Computed values

## wurtzite AlN containing 33.3 at.% gallium relative to total cations, stress-free, one quasi-random Al32Ga16N48 cell
r2SCAN+rVV10 results
mean basal-plane Born effective charge of Al (⊥ c): 2.56 e
Z*_33(Al), mean, with axis 3 along c: 2.70 e
mean basal-plane Born effective charge of Ga (⊥ c): 2.56 e
Z*_33(Ga), mean, with axis 3 along c: 2.70 e
mean basal-plane Born effective charge of N (⊥ c): -2.56 e
Z*_33(N), mean, with axis 3 along c: -2.70 e

## pseudomorphic Al on Rh(110)
PBEsol results
remark: the same calculation in r2SCAN+rVV10 missed its lab check on wetting
ΔE_f (ML 1) per atom vs. unstrained bulk metal, negative for wetting: -2.12 eV
formation energy per atom of monolayer 2 relative to the unstrained bulk metal: -0.14 eV
formation energy per atom of monolayer 3 relative to the unstrained bulk metal: -0.17 eV
change in surface energy on adding the first monolayer, relative to the bulk metal: -3.36 J/m^2
E_b per atom at 1 ML vs. free atoms (positive = bound): 5.93 eV
energy of the substrate-capped first monolayer relative to the uncapped overlayer, per film atom: 0.23 eV

## a single Cu adatom at a B step (with a triangular microfacet), with Ti in every second site of its edge, of Cu(111)
RPBE results
remark: the slab's magnetism may be an artefact; the added element's arrangement is assumed
ΔE(terrace → step foot): -0.632 eV

## clean Mo(110), reaction [C4H9S]* + MoCp2H2 → H* + [C4H9S]MoH(C5H5)2 (MoCp2H2 = bis(cyclopentadienyl)dihydridomolybdenum) at a full inhibitor layer of butanethiol (bound by BuSH → C4H9S* + ½ H2; 5.9 per nm²), 1.54 nm² cell, gas at 10 Pa
transition-state theory on rev-vdW-DF2//r2SCAN+rVV10 results
remark: not checked against measurements; a higher saddle may lie on the way; from a constrained structure, not a true saddle; other bonds change too; the top may be a constrained point on the way into the layer; with estimated vibrations
log10 of the site-normalised net rate (s⁻¹) at 150 °C, parallel reactions not considered: -59.5
log10 of the site-normalised net rate (s⁻¹) at 250 °C, parallel reactions not considered: -48.3
log10 of the site-normalised net rate (s⁻¹) at 350 °C, parallel reactions not considered: -40.8

## SiH3Cl on an a-SiO2 surface with an OH density of 4.1 nm⁻², coverage 0.69 per nm², intact
rev-vdW-DF2//r2SCAN+rVV10 results
remark: the same calculation in r2SCAN+rVV10 missed its lab check; one small patch, and a learned potential made the glass; the surface is metastable, as it has a lower form
adsorption energy (negative if bound): -0.52 eV

## electron-induced loss of a singly charged chlorine cation from gas-phase SnCl2Br leaving neutral SnClBr and 2 free electrons
PBE0-D3(BJ)//ωB97X-D3(BJ) results
remark: not checked against measurements
thermodynamic threshold energy at 0 K: 14.94 eV

## loss of one H atom from adsorbed SiHCH3 to the surface, forming SiCH3* and H*, on Si-terminated WSi2(112) in the tetragonal phase
r2SCAN+rVV10//rev-vdW-DF2 results
remark: the same calculation in rev-vdW-DF2 missed its lab check; the barrier may be too low, as DFT didn't follow the whole path
E_TS − E_IS, with the adsorbed reactant as initial state: 0.58 eV

## bare Ru(0001), reaction Ru(EtCp)2 → C14H17Ru* + H* (by C-H scission; Ru(EtCp)2 = bis(ethylcyclopentadienyl)ruthenium) at a full inhibitor layer of butylphosphonic acid (bound by BuPO3H2 → PC4H10O3* + ½ H2; 5.7 per nm²), 1.57 nm² cell, gas at 10 Pa
transition-state theory on optB88-vdW//r2SCAN+rVV10 results
remark: not checked against measurements; a structure isn't fully relaxed; a surface atom is drawn up, over an unknown barrier; from a constrained structure, not a true saddle; the reference layer relaxed to a lower form; with estimated vibrations
log10 of the first-order rate constant for reaction of the adsorbed species, in s⁻¹, at 250 °C: -64.0

## gas-phase reaction Al(OH) → Al + OH
ωB97M-V//PBE0-D3(BJ) results
remark: not checked against measurements
bond dissociation enthalpy at 298 K: 553.3 kJ/mol
ΔG_rxn at 298 K and 1 bar: 520 kJ/mol
ΔG_rxn at 500 K and 1 bar: 496 kJ/mol
ΔG_rxn at 700 K and 1 bar: 472 kJ/mol

## Si–Si bond-breaking reaction between HF and the silicon model molecule SiH3-SiH3 in H2O solution, 3 further explicit waters, etchant at 1 mol/L, associative path
B3LYP-D4/C-PCM results
remark: this method missed its lab check
free energy rise between the two structures that determine the ωB97M-V barrier (25 °C): 126.8 kJ/mol

## one Ti atom on free-standing monolayer 1T-TiS2 with two S vacancies, one in each face and as close as they can be, at the transition state for passing through
r2SCAN+rVV10 results
out-of-plane distance from the centre plane of the sheet: 1.30 angstrom
Q_B(Ti): 1.44 e
Hirshfeld moment on Ti: 0.81 μB
net magnetic moment (spin): 4 μB
nearest-neighbour Ti–S distance: 2.33 angstrom
shortest Ti-Ti distance: 2.62 angstrom

## gas-phase reaction WO2HCl → WO2 + HCl
PBE0-D3(BJ) results
remark: not checked against measurements
heat of reaction at 298 K (ΔH, negative if exothermic): 374.2 kJ/mol
ΔS(298 K, 1 bar) for the reaction: 139 J/(mol K)

## polar orthorhombic (Pca21) HfO2 with Zr on 25% of the cation sites, stress-free, one quasi-random Hf24Zr8O64 cell
r2SCAN+rVV10 results
volume per cation site: 33.30 Å^3
avg. polar displacement of anions vs. ideal fluorite lattice sites: 0.287 angstrom

## zinc-blende GaAs (space group F-43m), interstitial Cr
r2SCAN results
Bader charge of the Cr atom in charge state +1: 0.76 e

## CH2CHCHC* dissociation to CHCHCHC* + H* on the TiN(100) surface exposing both N and Ti
rev-vdW-DF2 results
remark: not checked against measurements
reaction energy at infinite separation of the adsorbed species: 1.02 eV

## In-Zn-O in the amorphous phase (In:Zn at. ratio 1:1), Zn atom (neighbours O at 1.90, 1.94 and 2.00 Å; H at 1.69 Å; nearest metal Zn at 2.88 Å; 1.69 Å from the defect) at an O vacancy holding one H (charge +1; as H on metal; the missing O was bonded to 3 In and 1 Zn; nearest metals Zn at 1.9 Å, In at 2.2 Å, In at 2.6 Å, In at 2.7 Å and Zn at 2.7 Å)
r2SCAN results
remark: not checked against measurements; a learned potential made the glass; without the cell's charged background, about 0.2 eV higher per unit of positive charge; with the core hole its sign may differ
Zn 1s binding energy shift without final-state effects, relative to the Zn average in the defect-free film: 0.62 eV
initial-state Zn 1s core-level binding energy shift relative to the same atom in the defect-free structure: 0.82 eV

## H/Si0.5Ge0.5(100)-(2×1) at a coverage of one H on each dimer atom, etch step (*Si)2Ge(OH)2 + H2O(g) → (*Si)Ge(OH)3 + *SiH (H2O breaking the Ge-Si back bond; once the site has reacted with 1 H2O), at the Ge that starts bonded to O at 1.79, O at 1.80, Si at 2.40 and Si at 2.41 Å, whose 2.41 Å bond breaks, 1.22 nm² cell
r2SCAN+rVV10 results
remark: one random arrangement of the alloy
change in outward dipole moment per cell from the initial surface to the transition state: 0.12 e Å
Hirshfeld charge of the reacting Si in the TS: -0.12 e
Hirshfeld charge of the reacting Ge in the TS: 0.42 e
Hirshfeld charge of the reacting O in the TS: -0.16 e
Hirshfeld charge of the reacting H in the TS: 0.10 e
outward dipole moment of the cell with the products adsorbed, relative to the unreacted surface: -0.07 e Å

## an isolated pair of neutral P and As atoms, lowest electronic state found, relative to the separate atoms
scalar-relativistic LDA results
remark: not checked against measurements
energy relative to the separated atoms at R = 0.2 Å: 9336.9 eV
energy relative to the separated atoms at R = 0.25 Å: 5811.6 eV
energy relative to the separated atoms at R = 0.3 Å: 3760.9 eV
energy relative to the separated atoms at R = 0.35 Å: 2542.0 eV
energy relative to the separated atoms at R = 0.4 Å: 1792.9 eV
energy relative to the separated atoms at R = 0.45 Å: 1313.3 eV

## diamond cubic elemental silicon (space group Fd-3m, #227), Ru_i, charge -1, spin 1/2, about D2d symmetry, nucleus: Si with 4 Si at 2.31 to 2.35 Å, 4.75 Å from the atom with the most spin, mean of 4 alike
PBEsol on HSE06 geometries results
remark: the isotropic part lacks core polarization
Si-29 contact hyperfine constant: 3.68 MHz
²⁹Si dipolar hyperfine coupling T (A∥ = a_iso + 2T): -0.02 MHz

## atomistic model 4 of SiO2 on the (001) surface of silicon, model's 4 Si atoms bonded to three Si and one O in the Si in a stack
PBEsol on HSE06 geometries results
remark: atoms' shifts narrowly missed their lab check; one small model of the interface; the frozen core made Si's shifts 12% too large in test molecules
⟨ΔE_B⟩ of Si 2p (initial state, zero at the mean line inside the Si): 0.51 eV
lowest initial-state shift ΔE_B of the Si 2p level relative to its mean in the interior of the silicon: 0.17 eV
highest initial-state Si 2p XPS chemical shift from the mean peak position inside the silicon: 0.85 eV

## Cl at an interstitial site in amorphous Ga-Zn oxide (Ga:Zn = 1:1 at. ratio), at a site where it rests at charge -1 as a chloride ion, with Cl bonded to Zn at 2.49 Å, Zn at 2.54 Å, Zn at 2.54 Å, Zn at 2.66 Å, Fermi level at the conduction band minimum, against ½Cl2
DD-PBE0 results
remark: a learned potential made the glass; not checked against measurements; one site in one model; includes a lasting rearrangement of the glass
ΔE_f (charge -1): -1.53 eV

## interstitial hydrogen near the interface between amorphous Al2O3 and the underlying amorphous InGaZn4O7, 1.2 Å into the amorphous InGaZn4O7 from interface 1, bonded to 1 O at charge +1, bonded to 1 In at charge -1
HSE06 results
remark: one site in one model; shallow levels aren't counted; its depth differs with its charge
lowest-formation-energy charge state across the whole amorphous InGaZn4O7 band gap: 1 e

## monoclinic HfO2 (space group P21/c), N on O's site next to interstitial H, on the O site with 3 Hf neighbours at a mean 2.08 Å, net spin 0 μB at charge +2 and 1 μB at charge +1
HSE06 results
remark: a lower electronic state was found; one charge is never the lowest (negative U); the host also self-traps holes; such energies were too low in their lab check
vertical hole photoionization energy of the defect in charge state +2: 5.54 eV

## metallic silver (space group Fm-3m, #225), intrinsic stacking fault (ISF) on (111), under 3% tensile strain along the plane's normal, counting the work against that constant stress
PBEsol on r2SCAN geometries results
remark: not checked against measurements
fault energy per unit area: 17.0 mJ/m²